Computed values

Task: estimate the DFT-PBEsol result for KRuF6 [R-3].
Answer: net magnetic moment μ 0.4 Bohr magnetons per atom

Task: estimate the WC result for NiPt2Fe [P4/mmm, no. 123] ((001) biaxial strain, ε = -0.75%).
Answer: net magnetic moment μ 1.2 Bohr magnetons per atom